Computed values

Pd11PtAl4 in Amm2 / r²SCAN (remark: doubtful: it includes the strain energy of another functional's geometry) / energy relative to the composition-weighted average of Pt3Al and Pd3Al in their P4/mbm forms -4.270 meV/atom